DFT results

CoF(CO)₃⁺ → CO⁺ + CoF(CO)₂ (gas phase) / ωB97M-V//ωB97X-D3(BJ) (remark: not checked against measurements; a ground state's spin is unsure) / E_diss at 0 K: 7.01 eV
gas-phase dissociation TiMeF3⁻ → TiF3⁻ + CH3 / ωB97M-V//ωB97X-D3(BJ) (remark: not checked against measurements) / E_diss at 0 K: 2.70 eV
gas-phase dissociation SnH2Et2⁻ → SnHEt2⁻ + H / ωB97M-V//ωB97X-D3(BJ) (remark: not checked against measurements; the ion is at best metastable) / E_diss at 0 K: 0.92 eV
gas-phase dissociation Mo(iPrCp)H2⁻ → Mo(iPrCp)H + H⁻ / ωB97M-V//ωB97X-D3(BJ) (remark: not checked against measurements; a ground state's spin is unsure) / E_diss at 0 K: 3.17 eV